compound & symmetry & functional & V/N [Å^3/atom] \\
\hline
Ta$_3$SeI$_4$Br$_3$ & P6$_3$mc, hexagonal & r2SCAN+rVV10 & 28.9 \\
MoOsC & Pnnm, orthorhombic & r²SCAN & 11.6 \\
LiNi3O4 & Pm-3m & r²SCAN & 8.5 \\
RbThZrP$_3$ & P2$_1$/m, monoclinic & HSEsol & 25.5 \\
LiMg$_4$GaO$_6$ & Cmmm, orthorhombic & r2SCAN+rVV10 & 9.0 \\
Cu$_2$HgSnSe$_3$S & Cm, monoclinic & r2SCANh & 23.7 \\
CuCo$_2$RhTe$_6$ & P$\bar{3}$1m, trigonal & r2SCAN+rVV10 & 21.5 \\
BaGaC3 & P6/mmm & r2SCAN+rVV10 & 16.6 \\